Computed values

Hf<sub>2</sub>AsTe<sub>2</sub> (0001) (space group #166) was studied in r2SCAN+D4, where its specific surface energy equals 0.1 J/m².